compound & symmetry & case & functional & atomic volume [Å^3/atom] \\
\hline
MgSn3Se4 & Pmmm & at 4.5 GPa & rev-vdW-DF2 & 24 \\
InBSb$_2$ & P3m1 & - & PBEsol & 25 \\